According to transition-state theory on HSE06-D3(BJ)//r²SCAN+rVV10, the reaction N-H* + Ru(EtCp)2 → N-Ru(EtCp)* + EtCpH (Ru(EtCp)2 = bis(ethylcyclopentadienyl)ruthenium) at a full inhibitor layer of acetic acid (bound by AcOH + NH2* → C2H3O2* + NH3; 4.3 per nm²) on a-Si₃N₄ slab terminated by NH₂ (4.3 nm⁻²) and NH (4.3 nm⁻²) (10 Pa gas pressure, 1.16 nm² cell) (remark: not checked against measurements; a spectator ligand has slipped on or left its metal; its edge-sharing tetrahedra may be unusually reactive; one patch of a glass that a learned potential made; the slab has a lower form; with estimated vibrations) has an Arrhenius parameter E_a for the rate constant from the adsorbed state at 250 °C of 3.21 eV, a log10[k(250 °C)/s⁻¹] for the adsorbed precursor state reacting of -18.0, a log10 k_r (reverse reaction, k_r in s⁻¹) at 250 °C of 5.9 and a log10 of the reactive sticking probability at 250 °C of -29.6.

According to transition-state theory on optB88-vdW//r²SCAN+rVV10, the reaction RuCp2 → C10H9Ru* + H* (by C-H scission, on the surface's metal atoms; RuCp2 = bis(cyclopentadienyl)ruthenium) at a full inhibitor layer of pyridine (bound by pyridine → C5H4N* + ½ H2; 4.5 per nm²), less one molecule per cell, on bare TiN(100) (1.78 nm² cell, gas at 10 Pa) (remark: not checked against measurements; a higher saddle may lie on the way; from a constrained structure, not a true saddle; other bonds change too; the inhibitors move aside, over an unknown barrier; with estimated vibrations) has an Arrhenius parameter E_a for the rate constant from the adsorbed state at 250 °C of 3.29 eV, a log10[k(250 °C)/s⁻¹] for the adsorbed precursor state reacting of -18.9, a log10 k_r (reverse reaction, k_r in s⁻¹) at 250 °C of -1.9 and a log10 of the reactive sticking probability at 250 °C of -29.4.